{"formula": "Rb2NiPu3O12", "sg": "P-1, No. 2", "xc": "r2SCAN+U", "other spins edge below the valence band top [eV]": 0.36, "other spins edge above the conduction band bottom [eV]": 0.35}
{"formula": "Ba4ZnPu3O12", "sg": "P-1, No. 2", "xc": "r2SCAN+U", "other spins edge below the valence band top [eV]": 0.44, "other spins edge above the conduction band bottom [eV]": 0.02}
{"formula": "Mg30TiVO32", "sg": "P4/mmm", "xc": "r2SCAN+U", "other spins edge below the valence band top [eV]": 1.00, "other spins edge above the conduction band bottom [eV]": 0.01}
{"formula": "RbPb2UBr8", "sg": "P2/m, No. 10", "xc": "r2SCAN+U", "other spins edge below the valence band top [eV]": 1.90, "other spins edge above the conduction band bottom [eV]": 0.03}